6-atom W cluster on α-cristobalite SiO$_2$(101) at 4.9 F nm⁻², lowest-lying isomer found, unreacted with the support by r2SCAN+rVV10 (remark: this method missed its lab check; a much lower form may have been missed; rests on an intact structure that is metastable against reacting with the surface) → energy to split into supported clusters of 4 and 2 atoms 8.15 eV